DFT results

[PBEsol] CoIrF6 (space group R-3, #148), under 3 GPa: frequency of the lowest Γ-point optical mode (negative values denote imaginary frequencies) = 155.9 cm⁻¹
[PBEsol] L12 CrPt3 (space group Pm-3m), +2.25% biaxial strain in the (110) plane, other dimensions held: frequency of the lowest Γ-point optical mode (negative values denote imaginary frequencies) = 109.3 cm⁻¹